First-principles data

Compound  Space group  Functional  Result
Ga₂In₂Au  No. 127  r2SCAN  DOS(EF) (with SOC) 0.38 per eV per atom
Cd₂GeTe₄  No. 82  r2SCAN+rVV10  Ge–Te nearest-neighbor distance 2.61 angstrom; Cd–Te nearest-neighbor distance 2.82 angstrom
Ga₃SrTl₃I₈  No. 166  r2SCAN+rVV10  volume 40.4 Å³/atom
Nb₂BaLi₂O₇  No. 12  r2SCAN + spin-orbit coupling  VB spin splitting 0.00 meV; k-linear spin-splitting coefficient of the valence band 0.00 eV Å; spin-orbit-induced spin splitting in the conduction band 0.00 meV; conduction band spin splitting parameter αc 0.00 eV Å